DFT results

Q: What does SCAN give for La2TaNb3Ir4 (C222) (remark: doubtful: it includes the strain energy of another functional's geometry)?
A: The ΔH_mix relative to LaTa2Ir2 (I4/mmm) and LaNb2Ir2 (I4/mmm) is 0.510 meV atom⁻¹.